According to r2SCAN+SOC, Zn on the Ti site in hexagonal TiB2 (1/8 substitution) has a D(E) averaged from about 0.4 eV below to about 0.4 eV above EF of 0.162 states/eV per atom.

According to PBEsol, the (110) surface plane of Ti4Ru5Ga (P4/mmm) (4.3 Å thick film) has a computed E_gap of 0.0 eV.

According to PET-OMat-S (machine-learned potential), FeCo4Al3 (P4/mmm) has a lowest optical phonon frequency at Γ (imaginary shown as negative) of 121.9 cm^-1.

According to HSE06, the (110) surface plane of Fe6PtPdNi2 (P4mm) (5.6 Å thick film) has a net spin moment of 2.1 μ_B/atom.

At the r2SCAN level, Al3PAsSb (C222) shows a unit-cell parameter a of 5.775 angstrom, a b of 17.32 angstrom and a cell length c of 5.776 angstrom.

At the HSE06 level, a slab cut parallel to the (111) plane of Nb (approximately 11 Å thick) shows a D(E) averaged from about 0.2 eV below to about 0.2 eV above EF of 0.544 states/eV per atom.

According to HSE06, Cu2In3Ga3P4S4 (I222) (remark: doubtful: it includes the strain energy of another functional's geometry) has a mixing enthalpy with respect to P-4m2 CuIn3P2S2 and P-4m2 CuGa3P2S2 of 7.328 meV per atom.

According to r2SCAN, Ca substituting for La in orthorhombic LaGaO3 (Pnma) (1 in 8) has a net magnetic moment of the simulation cell (spin only) of 0.991 μ_B and a largest on-site spin moment of 0.053 μ_B.

According to HISS, HfTi3CN2 (P1) (remark: doubtful: it includes the strain energy of another functional's geometry) has a mixing enthalpy with respect to P1 Hf4CN2 and P1 Ti4CN2 of 29.07 meV per atom.

At the HISS+SOC level, Pb7S5Se2 (P-1) shows a computed largest energy gap near the Fermi level of 0.443 eV and a computed electronic gap between occupied and empty levels of 0.443 eV.

At the PBEsol level, the (001) surface plane of AgNiO2 (C2/c) (5.0 Å thick film) shows an ionization potential (IP) of 5.2 eV.

At the r2SCAN level, As on the Si site in K3SiTe3 (C2/m) (1/4 substitution) shows a computed largest energy gap near the Fermi level of 0.811 eV and a computed electronic gap between occupied and empty levels of 0.000 eV.

According to LDA, the (100) surface plane of Zr2Ti2BiSb (I4mm) (7.9 Å thick film) has a D(E) averaged from about 0.2 eV below to about 0.2 eV above EF of 1.286 states/eV per atom.

According to HSE12s, a slab cut parallel to the (110) plane of Ti2TaBi (~12 Å thick, outermost Bi replaced by P) has a work function φ of 4.0 eV.

According to r2SCAN, the (0001) surface of Cu3Al (P63/mmc) (8.4 Å film) has a γ_surf of 1.5 J m⁻².

According to HISS, HgSe (Pnma) has a computed smallest direct gap of 1.059 eV and a hole effective mass (harmonic mean over directions) of 0.248 mₑ. In the lab, HgSe (F-43m) shows a band gap of 0.0 eV (zero-gap material). In the lab, HgSe (zinc blende, F-43m) shows a hole mass of 0.78 m_e.